{"compound": "Cu3 Pb1 Sn2", "space_group": "R32", "method": "DFT-HSE06", "calculated bandgap [eV]": 0.00}
{"compound": "Ga1 Ge1 Ti4", "space_group": "P-6m2", "method": "DFT-HSE06", "calculated bandgap [eV]": 0.00}
{"compound": "Pb2 S2 Sn1 Te1", "space_group": "P-3m1", "system": "uniaxial strain ε = -1.2% along [0001]", "method": "DFT-HSE06", "calculated bandgap [eV]": 0.49}
{"compound": "Au2Ag3", "space_group": "R-3m", "system": "on the lattice of Ni2Ag3", "method": "DFT-HSE06", "calculated bandgap [eV]": 0.00}